formula & case & theory & remark & ΔE$_{seg}$ of the lowest-energy segregation site vs. the most stable bulk Ru site (negative = favourable) [eV] \\
\hline
Cu at the (11-24)[1-100] symmetric tilt grain boundary in hcp Ru & 1.55 solute atoms per nm² & DFT (PBEsol) & the same calculation in r2SCAN missed its lab check & -0.58 \\